## amorphous HfO2 with 6.7 OH/nm², MoO2Cl2 adsorbed on a full inhibitor layer of 3-hexyne (bound by hexyne + H* → C6H11*; 2.5 per nm²), 1.19 nm² supercell, gas pressure 10 Pa
transition-state theory on HSE06-D3(BJ)//r2SCAN+rVV10 results
remark: not checked against measurements; one patch of a glass that a learned potential made; with estimated vibrations
log10 θeq of the intact molecule at 400 °C, neglecting reactions: -9.6